NiRh3As2 (Ibam, orthorhombic) was studied in r²SCAN, where its Ni 3d orbital occupancy per atom equals 8.9, its E_F-referenced center of mass of the occupied Ni 3d partial DOS equals -2.00 eV, its Rh 4d orbital occupancy per atom equals 8.3, its E_F-referenced center of mass of the occupied Rh 4d partial DOS equals -2.51 eV, its As 4s orbital occupancy per atom equals 1.5 and its E_F-referenced center of mass of the occupied As 4s partial DOS equals -12.63 eV.